{"compound": "the aqueous cleavage of the Si-O bond of Si(OH)3-OGa(OH)2(H2O) (a cluster model of a silicate of Ga) by HF2⁻", "system": "3 further explicit waters, etchant at 1 mol/L, associative path", "method": "PBE0-D3(BJ)/SMD//B3LYP-D4", "remark": "this method missed its lab check; includes the metal's uptake of water; the metal may hold too few waters; forms with a further bridge, which can be much lower, were left out", "G_rel of the reactant complex (RC) at 25 °C, with the infinitely separated reactants set to zero [kJ mol⁻¹]": -20.9, "Gibbs free energy of the first intermediate (adduct) relative to the separated reactants at 25 °C [kJ mol⁻¹]": 26.9, "Gibbs free energy of TS2 (2 H transfers) relative to the separated reactants at 25 °C [kJ mol⁻¹]": 26.8, "ΔG(IM2) relative to isolated reactants (adduct, T = 25 °C) [kJ mol⁻¹]": 6.1, "G_rel of the 3rd TS (Si-O bond-breaking step, T = 25 °C, zero at isolated reactants) [kJ mol⁻¹]": 16.4, "free energy of the product complex with respect to the isolated reactants at 25 °C [kJ mol⁻¹]": -22.4}
{"compound": "breaking of the Ga-N bond in a cluster model of GaN, GaCl2(H2O)-NH2, on reaction with HF in the aqueous phase", "system": "3 further explicit waters, etchant at 1 mol/L, a path on which the metal first binds the new group", "method": "LC-ωPBE-D3(BJ)/SMD//B3LYP-D4", "remark": "this method missed its lab check; includes the metal's uptake of water; the metal may hold too few waters", "G_rel of the reactant complex (RC) at 25 °C, with the infinitely separated reactants set to zero [kJ mol⁻¹]": 14.0, "ΔG‡(TS1) vs. separated reactants (Ga–F formation + H transfer, 25 °C) [kJ mol⁻¹]": 40.6, "G(intermediate) − G(separated reactants) at 25 °C (bond intact, new non-aqua ligand on the metal) [kJ mol⁻¹]": 3.2, "ΔG_TS2 (Ga-N breaking + H transfer, T = 25 °C, relative to the free reactants) [kJ mol⁻¹]": 55.0, "free energy of the product complex with respect to the isolated reactants at 25 °C [kJ mol⁻¹]": -5.5}
{"compound": "the aqueous cleavage of the Si-F bond of Si(OSiH3)2(OH)-F (a cluster model of fluorinated SiO2) by water", "system": "3 further explicit waters, in pure water, associative path", "method": "ωB97M-V/C-PCM//B3LYP-D4", "remark": "this method missed its lab check", "G_rel of the reactant complex (RC) at 25 °C, with the infinitely separated reactants set to zero [kJ mol⁻¹]": 20.2, "ΔG‡(TS1) vs. separated reactants (Si–O formation, 25 °C) [kJ mol⁻¹]": 41.6, "Gibbs free energy of the first intermediate (adduct) relative to the separated reactants at 25 °C [kJ mol⁻¹]": 35.0, "Gibbs free energy of TS2 (3 H transfers) relative to the separated reactants at 25 °C [kJ mol⁻¹]": 66.8, "ΔG(IM2) relative to isolated reactants (adduct, T = 25 °C) [kJ mol⁻¹]": 60.3, "free energy of TS3 with respect to the isolated reactants at 25 °C for Si–F bond cleavage with 2 hydrogen transfers [kJ mol⁻¹]": 76.2}
{"compound": "the aqueous cleavage of the Ti-O bond of Ti(OH)3-OTi(OH)3 (a cluster model of TiO2) by acid hydrolysis with H3O⁺", "system": "3 further explicit waters, etchant at 1 mol/L, hydrolysis", "method": "ωB97M-V/SMD//B3LYP-D4", "remark": "this method missed its lab check; includes the metal's uptake of water; the metal may hold too few waters; forms with a further bridge, which can be much lower, were left out", "G_rel of the reactant complex (RC) at 25 °C, with the infinitely separated reactants set to zero [kJ mol⁻¹]": 4.8, "free energy barrier to Ti–O bond breaking measured from the isolated reactants at 25 °C [kJ mol⁻¹]": 40.1, "free energy of the product complex with respect to the isolated reactants at 25 °C [kJ mol⁻¹]": 31.6}
{"compound": "aqueous cleavage of the Si-O bond of Si(OH)3-OC2H5 (a cluster model of deposited SiO2) by acid hydrolysis with H3O⁺", "system": "3 further explicit waters, etchant at 1 mol/L, associative path", "method": "ωB97M-V/SMD//B3LYP-D4", "remark": "this method missed its lab check; probably too high, as the hydronium must stay beside the bond", "G_rel of the reactant complex (RC) at 25 °C, with the infinitely separated reactants set to zero [kJ mol⁻¹]": 29.9, "ΔG‡(TS1) vs. separated reactants (Si–O formation + H transfer, 25 °C) [kJ mol⁻¹]": 66.4, "free energy of the adduct intermediate relative to the isolated reactants at 25 °C [kJ mol⁻¹]": 55.0, "ΔG_TS2 (Si-O breaking + H transfer, T = 25 °C, relative to the free reactants) [kJ mol⁻¹]": 67.6, "free energy of the product complex with respect to the isolated reactants at 25 °C [kJ mol⁻¹]": 27.8}
{"compound": "aqueous cleavage of the In-O bond of In(OH)2(H2O)-OSn(OH)3 (a cluster model of an oxide of In, Ga, Zn or Sn, such as IGZO or ITO) by HF with H3O⁺", "system": "3 further explicit waters, etchant at 1 mol/L, its parts already together, a path on which the metal first binds the new group", "method": "ωB97M-V/C-PCM//B3LYP-D4", "remark": "this method missed its lab check; includes the metal's uptake of water; the metal may hold too few waters; forms with a further bridge, which can be much lower, were left out", "G_rel of the reactant complex (RC) at 25 °C, with the infinitely separated reactants set to zero [kJ mol⁻¹]": -166.7, "ΔG‡(TS1) vs. separated reactants (In–F formation, 25 °C) [kJ mol⁻¹]": -130.2, "G(intermediate) − G(separated reactants) at 25 °C (bond intact, new non-aqua ligand on the metal) [kJ mol⁻¹]": -199.4, "ΔG_TS2 relative to the free reactants (In-O breaking, T = 25 °C) [kJ mol⁻¹]": -128.3, "free energy of the product complex with respect to the isolated reactants at 25 °C [kJ mol⁻¹]": -179.9}
{"compound": "aqueous cleavage of the Sn-O bond of Sn(CH3)(OH)2-OSn(OH)2CH3 (a cluster model of a tin-oxo resist) by OH⁻", "system": "3 further explicit waters, etchant at 1 mol/L, hydrolysis", "method": "PBE0-D3(BJ)/SMD//B3LYP-D4", "remark": "this method missed its lab check; includes the metal's uptake of water; the metal may hold too few waters; forms with a further bridge, which can be much lower, were left out", "G_rel of the reactant complex (RC) at 25 °C, with the infinitely separated reactants set to zero [kJ mol⁻¹]": -45.2, "free energy of the product complex with respect to the isolated reactants at 25 °C [kJ mol⁻¹]": -29.6}
{"compound": "hydrolysis of the Si-Si bond in SiH2(OH)-SiF3 (a cluster model of silicon) in aqueous solution", "system": "3 further explicit waters, in pure water, associative path", "method": "ωB97M-V/SMD//B3LYP-D4", "remark": "this method missed its lab check", "G_rel of the reactant complex (RC) at 25 °C, with the infinitely separated reactants set to zero [kJ mol⁻¹]": 12.4, "Gibbs free energy of the first intermediate (adduct) relative to the separated reactants at 25 °C [kJ mol⁻¹]": 25.6, "ΔG(IM2) relative to isolated reactants (adduct, T = 25 °C) [kJ mol⁻¹]": 49.2, "ΔG(INT3) vs. separated reactants (bond broken, new group on the center, 25 °C) [kJ mol⁻¹]": 24.8, "free energy of the product complex with respect to the isolated reactants at 25 °C [kJ mol⁻¹]": -99.2}
{"compound": "the aqueous cleavage of the Si-Ge bond of SiH2(OH)-Ge(GeH3)3 (a cluster model of SiGe) by HF2⁻", "system": "3 further explicit waters, etchant at 1 mol/L, associative path", "method": "ωB97M-V/SMD//B3LYP-D4", "remark": "this method missed its lab check", "G_rel of the reactant complex (RC) at 25 °C, with the infinitely separated reactants set to zero [kJ mol⁻¹]": 20.7, "Gibbs energy change at 25 °C on going from the separated reactants to transition state 1 (Si-F formation accompanied by 2 H transfers) [kJ mol⁻¹]": 50.9, "Gibbs free energy of the first intermediate (adduct) relative to the separated reactants at 25 °C [kJ mol⁻¹]": 30.4, "ΔG(separated reactants → Int2) at 25 °C, with the bond cleaved and a new substituent on the central atom [kJ mol⁻¹]": 6.3, "free energy of the third activated complex (H transfer) relative to the sum of the individual reactant free energies at 25 °C [kJ mol⁻¹]": 10.3, "free energy of the product complex with respect to the isolated reactants at 25 °C [kJ mol⁻¹]": -84.3}
{"compound": "aqueous cleavage of the In-O bond of In(OH)2(H2O)-OZn(OH)(H2O)2 (a cluster model of an oxide of In, Ga, Zn or Sn, such as IGZO or ITO) by acid hydrolysis with H3O⁺", "system": "3 further explicit waters, etchant at 1 mol/L, hydrolysis", "method": "PBE0-D3(BJ)/SMD//B3LYP-D4", "remark": "this method missed its lab check; includes the metal's uptake of water; the metal may hold too few waters; forms with a further bridge, which can be much lower, were left out", "G_rel of the reactant complex (RC) at 25 °C, with the infinitely separated reactants set to zero [kJ mol⁻¹]": -46.9, "free energy barrier to In–O bond breaking measured from the isolated reactants at 25 °C [kJ mol⁻¹]": -3.8, "free energy of the product complex with respect to the isolated reactants at 25 °C [kJ mol⁻¹]": -30.5}
{"compound": "splitting by HF, with water as the solvent, of the Si–O bond in the SiH(SiH3)2-OH cluster used to model silicon", "system": "3 further explicit waters, etchant at 1 mol/L, associative path", "method": "ωB97M-V/C-PCM//B3LYP-D4", "remark": "this method missed its lab check", "G_rel of the reactant complex (RC) at 25 °C, with the infinitely separated reactants set to zero [kJ mol⁻¹]": 24.1, "free energy of the adduct intermediate relative to the isolated reactants at 25 °C [kJ mol⁻¹]": 67.8, "free energy of the product complex with respect to the isolated reactants at 25 °C [kJ mol⁻¹]": 6.7}
{"compound": "aqueous cleavage of the Zn-O bond of Zn(OH)(H2O)2-OSn(OH)3 (a cluster model of an oxide of In, Ga, Zn or Sn, such as IGZO or ITO) by F⁻", "system": "3 further explicit waters, etchant at 1 mol/L, a path on which the metal first binds the new group", "method": "LC-ωPBE-D3(BJ)/SMD//B3LYP-D4", "remark": "this method missed its lab check; includes the metal's uptake of water; the metal may hold too few waters; forms with a further bridge, which can be much lower, were left out", "G_rel of the reactant complex (RC) at 25 °C, with the infinitely separated reactants set to zero [kJ mol⁻¹]": -62.2, "ΔG‡(TS1) vs. separated reactants (Zn–F formation, 25 °C) [kJ mol⁻¹]": -35.6, "G(intermediate) − G(separated reactants) at 25 °C (bond intact, new non-aqua ligand on the metal) [kJ mol⁻¹]": -88.4, "ΔG_TS2 relative to the free reactants (Zn-O breaking, T = 25 °C) [kJ mol⁻¹]": -50.8, "free energy of the product complex with respect to the isolated reactants at 25 °C [kJ mol⁻¹]": -73.2}
{"compound": "hydrolytic Si–N scission mediated by aqueous H2SO4 in a Si(NH2)3-NH2 cluster representing silicon nitride", "system": "3 further explicit waters, etchant at 1 mol/L, its parts already together, associative path", "method": "ωB97M-V/C-PCM//B3LYP-D4", "remark": "this method missed its lab check", "G_rel of the reactant complex (RC) at 25 °C, with the infinitely separated reactants set to zero [kJ mol⁻¹]": -39.8, "ΔG‡(TS1) vs. separated reactants (Si–O formation, 25 °C) [kJ mol⁻¹]": -34.4, "Gibbs free energy of the first intermediate (adduct) relative to the separated reactants at 25 °C [kJ mol⁻¹]": -64.8, "ΔG(IM2) relative to isolated reactants (adduct, T = 25 °C) [kJ mol⁻¹]": -100.4, "free energy at 25 °C of the third activated complex (2 hydrogen transfers) with the separated reactants taken as zero [kJ mol⁻¹]": -82.4, "Gibbs free energy of the third intermediate (adduct) relative to the separated reactants at 25 °C [kJ mol⁻¹]": -111.1}
{"compound": "the aqueous cleavage of the B-O bond of B(OH)2-OSi(OH)3 (a cluster model of borosilicate glass) by acid hydrolysis with H3O⁺", "system": "no further explicit waters, etchant at 1 mol/L, associative path", "method": "DLPNO-CCSD(T)/CBS//B3LYP-D4 plus ωB97M-V/SMD solvation", "remark": "this method missed its lab check; with so few waters the separated reactants lie too high, so the etchant seems too reactive", "G_rel of the reactant complex (RC) at 25 °C, with the infinitely separated reactants set to zero [kJ mol⁻¹]": -5.8, "ΔG‡(TS1) vs. separated reactants (B–O formation, 25 °C) [kJ mol⁻¹]": 74.3, "free energy of the adduct intermediate relative to the isolated reactants at 25 °C [kJ mol⁻¹]": 57.3, "free energy of the product complex with respect to the isolated reactants at 25 °C [kJ mol⁻¹]": 20.1}
{"compound": "aqueous cleavage of the In-O bond of In(OH)2(H2O)-OGa(OH)2(H2O) (a cluster model of an oxide of In, Ga, Zn or Sn, such as IGZO or ITO) by oxalic acid", "system": "3 further explicit waters, etchant at 1 mol/L, a path on which the metal first binds the new group", "method": "LC-ωPBE-D3(BJ)/SMD//B3LYP-D4", "remark": "this method missed its lab check; includes the metal's uptake of water; the metal may hold too few waters; forms with a further bridge, which can be much lower, were left out", "G_rel of the reactant complex (RC) at 25 °C, with the infinitely separated reactants set to zero [kJ mol⁻¹]": -15.3, "ΔG‡(TS1) vs. separated reactants (In–O formation, 25 °C) [kJ mol⁻¹]": 9.8, "free energy of intermediate 1 (bond not yet cleaved, new ligand other than water bound to the metal) at 25 °C with respect to the separated reactants [kJ mol⁻¹]": -48.5, "free energy of intermediate 2, with the bond unbroken and a new non-aqua ligand on the metal centre, relative to the isolated reactants at 25 °C [kJ mol⁻¹]": -109.9, "G_rel of the 3rd TS (In-O bond-breaking step, T = 25 °C, zero at isolated reactants) [kJ mol⁻¹]": -39.5, "free energy of the product complex with respect to the isolated reactants at 25 °C [kJ mol⁻¹]": -77.5}
{"compound": "silicon oxidation by aqueous H2O2 in the cluster approximation (Si-Si bond of SiH2(OH)-SiH2F)", "system": "3 further explicit waters, etchant at 1 mol/L, multistep oxidation", "method": "LC-ωPBE-D3(BJ)/SMD//B3LYP-D4", "remark": "this method missed its lab check", "G_rel of the reactant complex (RC) at 25 °C, with the infinitely separated reactants set to zero [kJ mol⁻¹]": 19.3, "Gibbs free energy of the intermediate (bond intact) relative to the separated reactants at 25 °C [kJ mol⁻¹]": 30.7, "Gibbs energy at 25 °C of the 2nd TS (forming bond Si–O, breaking bonds Si–Si and O–O, 2 hydrogen transfers) minus that of the separated reactants [kJ mol⁻¹]": 83.5, "free energy of the product complex with respect to the isolated reactants at 25 °C [kJ mol⁻¹]": -542.7}